Simulation summary

FeTiZr in Imma / r2SCAN meta-GGA / elastic constant (C44): 61.9 GPa / elastic constant (C55): 35.1 GPa / elastic constant (C66): 54.9 GPa
GaSiV6 in Amm2 / r2SCAN meta-GGA / elastic constant (C11): 333 GPa / elastic constant (C12): 131 GPa / elastic constant (C13): 71.3 GPa / elastic constant (C22): 278 GPa / elastic constant (C23): 111 GPa / elastic constant (C33): 324 GPa